First-principles data

- ordered Zr0.5Ti0.5N (#59), neutral missing Ti atom, supercell of 32 atoms: r²SCAN+rVV10 density of states within about 0.4 eV of the Fermi level 0.363 states/eV per atom
- HfNbO8Ti2 (#1), neutral interstitial Ti, supercell of 36 atoms: DFT-PBEsol density of states within about 0.4 eV of the Fermi level 0.370 states/eV per atom
- La2NiSb4Zn (#115): DFT-r2SCAN density of states within about 0.4 eV of the Fermi level 0.365 states/eV per atom
- NbTe4W (#187), Sb substituting for Nb, 1 out of 4: rev-vdW-DF2 density of states within about 0.4 eV of the Fermi level 0.325 states/eV per atom
- anti-NiAs-type NNb, neutral interstitial N, supercell of 36 atoms: DFT-PBEsol density of states within about 0.4 eV of the Fermi level 0.211 states/eV per atom
- Ge4Hf4ScSi4Zr3 (#8): RPBE density of states within about 0.4 eV of the Fermi level 0.325 states/eV per atom
- O4TiV (#113): DFT-PBE density of states within about 0.4 eV of the Fermi level 0.376 states/eV per atom, spin polarisation near the Fermi level 92.32 %, largest spin moment on one atom 1.067 μB
- SiSnTe, Ge substituting for Si in a sheet, Ge doping level: 12.5%: DFT-r2SCAN density of states within about 0.4 eV of the Fermi level 0.385 states/eV per atom
- HfN3TiZr (#156), Sn substituting for Ti, +3% biaxial strain in the (0001) plane, 1/4 doping: DFT-PBEsol density of states within about 0.4 eV of the Fermi level 0.371 states/eV per atom
- 3R-CaSi2, Ga substituting for Si, 1 out of 32: DFT-PBEsol density of states within about 0.4 eV of the Fermi level 0.212 states/eV per atom
- TaTe8Zr3 (#10): PBE+D3(BJ) density of states within about 0.4 eV of the Fermi level 0.435 states/eV per atom
- beta-Br3Ti: PBE+D3(BJ) density of states within about 0.4 eV of the Fermi level 0.546 states/eV per atom, spin polarisation near the Fermi level 29.85 %, largest spin moment on one atom 0.135 μB
- S2Se2TaW (#187): r²SCAN+rVV10 (remark: doubtful) density of states within about 0.4 eV of the Fermi level 0.363 states/eV per atom
- ordered Hf0.25Ti0.75Si (#6): DFT (LDA) density of states within about 0.4 eV of the Fermi level 0.384 states/eV per atom
- WSiC2 (P63mc): DFT (LDA) density of states within about 0.4 eV of the Fermi level 0.384 states/eV per atom, shear modulus (Hill average) 118.3 GPa, Young's modulus (Hill average) 305.5 GPa, elastic constant C11 425.8 GPa, elastic constant C12 160.4 GPa, elastic constant C13 129.0 GPa
- Si3GeSn2 (P3m1): DFT-PBEsol density of states within about 0.4 eV of the Fermi level 0.093 states/eV per atom